Simulation summary

Compound	System	Method	Remark	Isotropic ²⁷Al hyperfine coupling a [MHz]	Axial ²⁷Al hyperfine coupling b (A∥ = a + 2b) [MHz]
aluminum nitride	Hf-Ca pair (HfAl–CaAl), charge -1, spin 1/2, about C1 symmetry, nucleus: Al with 4 N at 1.81 to 1.90 Å, 3.29 Å from the atom with the most spin	DFT-HSE06	the isotropic part lacks core polarization	34.4	1.66
corundum (aluminum oxide)	F-F pair (FO–FO), charge -1, spin 1/2, about C1 symmetry, nucleus: Al with 5 O at 1.84 to 2.06 Å, 2.61 Å from the atom with the most spin	DD-PBE0 on HSE06 geometries	this charge is never the stable one; the isotropic part lacks core polarization	551	22.3